DFT results

Crystal & Symmetry & Theory & Remark & Alloy formation enthalpy from the P4/mbm parent compounds MgSc2Sn2 and MgSc2Si2 [meV per atom] \\
\hline
orthorhombic Mg2Sc4SnSi3 & No. 38 & SCAN+rVV10 & doubtful: it includes the strain energy of another functional's geometry & 24.51 \\